Simulation summary

compound	symmetry	system	functional	remark	substitutional energy [eV]
AlZn3	I4/mmm	indium replacing aluminum (In_{Al}), 1 of 8 replaced	AM05	doubtful: it includes the strain energy of another functional's geometry	0.4
Mg5RhCu4	P4/mmm	Al substituting for Mg (site 2 of 3), 1 in 20	SevenNet-l3i5 (machine-learned potential)	-	-0.5
stannite ZnCu2GeTe4	-	indium replacing germanium (In_{Ge}), 1 of 4 replaced	DFT-PBEsol	-	-0.6
CuPd3Se6	R3	nickel replacing palladium (Ni_{Pd}) (site 1 of 3), 1 of 12 replaced	r2SCAN+rVV10	-	0.0
L12 Rh3Ta	-	chromium replacing rhodium (Cr_{Rh}), 1 of 24 replaced	DFT-HSE06	doubtful: it includes the strain energy of another functional's geometry	1.0
Nb4Cr4CN3	Amm2	O substituting for N (site 2 of 2), 1 in 6	OFR2	doubtful: it includes the strain energy of another functional's geometry	-1.3
SnAg2BaS2Se2	C2	tellurium replacing selenium (Te_{Se}), 1 of 8 replaced	rMS-RPBEl	doubtful: it includes the strain energy of another functional's geometry	0.4
La2InGe2	P4/mbm	Pb substituting for In, 1 in 6	N12	doubtful: it includes the strain energy of another functional's geometry	0.1
RhSn2	I4/mcm	Si substituting for Rh, 1 in 8	DFT-HSE06	doubtful	2.8
NiPt3Ti4Ge4	P-4m2	antimony replacing germanium (Sb_{Ge}) (4-fold site), 1 of 16 replaced	r2SCAN+SOC	doubtful: it includes the strain energy of another functional's geometry	0.8
L12 Co3Ta	-	ruthenium replacing tantalum (Ru_{Ta}), 1 of 8 replaced	DFT-PBEsol	-	2.0
SnSrGeO5	C2/c	bismuth replacing germanium (Bi_{Ge}), 1 of 4 replaced	vdW-DF	doubtful: it includes the strain energy of another functional's geometry	3.5
CaSiN2	Pna21	O substituting for N (site 1 of 2), 1 in 16	SevenNet-l3i5+D3(BJ) (machine-learned potential)	-	-1.7
stannite-type SnCdCu2Te4	-	selenium replacing tellurium (Se_{Te}), 1 of 16 replaced	DFT-PBEsol	-	-0.3
In5P2AsSb2	I-4m2	lead replacing indium (Pb_{In}) (next to 2 P and 2 Sb), 1 of 25 replaced	BLYP	doubtful: it includes the strain energy of another functional's geometry	0.7
InGa3Se2S2	P-3m1	Al substituting for Ga (next to 1 Ga and 3 Se), 1 in 18	r2SCAN+D3(BJ)	-	-0.3
Y2Ir3Rh	R-3m	Ru substituting for Rh, 1 in 4	DFT (LDA)	doubtful: it includes the strain energy of another functional's geometry	0.7
ordered Sn0.25Ge0.75	Cm	bismuth replacing germanium (Bi_{Ge}) (site 10 of 12), 1 of 36 replaced	DFT-PBEsol	-	0.7
Ga6Mg2Ba	Immm	lanthanum replacing barium (La_{Ba}), 1 of 4 replaced	WC	doubtful: it includes the strain energy of another functional's geometry	0.0
cubic SnNb3	-	yttrium replacing niobium (Y_{Nb}), 1 of 24 replaced	PET-OMAD-S (machine-learned potential)	-	0.6
open-framework Si (Si24)	Cmcm	titanium on a lattice site (Ti_{Si}) (site 3 of 3), 1 of 36 replaced	MACE-MPA-0 (machine-learned potential)	-	2.0
Ni2Ir3La	P6/mmm	iron replacing nickel (Fe_{Ni}), 1 of 12 replaced	r2SCAN+rVV10	-	0.3
Nb5Si3	Fmmm	arsenic replacing silicon (As_{Si}) (9-fold site), 1 of 12 replaced	WC	doubtful: it includes the strain energy of another functional's geometry	0.7
Ga4In4P7As	Cm	lead replacing indium (Pb_{In}) (site 1 of 4), 1 of 12 replaced	DFT-r2SCAN	doubtful	1.9
BiInO2	R-3m	cadmium replacing indium (Cd_{In}), 1 of 7 replaced	DFT-r2SCAN	doubtful	1.0
AlGa4P3As2	R3m	silicon replacing gallium (Si_{Ga}) (site 1 of 4), 1 of 16 replaced	WC	doubtful: it includes the strain energy of another functional's geometry	1.2
NiAs-type BaO	-	calcium replacing barium (Ca_{Ba}), 1 of 18 replaced	vdW-DF-cx	doubtful: it includes the strain energy of another functional's geometry	-0.1
In2Sc3Te6	C2/m	bismuth replacing indium (Bi_{In}), 1 of 6 replaced	SOGGA11	doubtful: it includes the strain energy of another functional's geometry	0.7
USi3	Pm-3m	Zr substituting for U, 1 in 8	MACE-MPA-0 (machine-learned potential)	-	0.6
Ta2YN4	Cmcm	arsenic replacing nitrogen (As_{N}) (next to 3 Ta and 2 Y), 1 of 24 replaced	DFT-r2SCAN	-	5.0
In2CaO4	Cmcm	fluorine replacing oxygen (F_{O}) (next to 2 Ca and 3 In), 1 of 16 replaced	DFT-HSE06	-	0.2
beta1-Cu3Al	Fm-3m	Ir substituting for Al, 1 in 8	DFT-PBEsol	-	1.3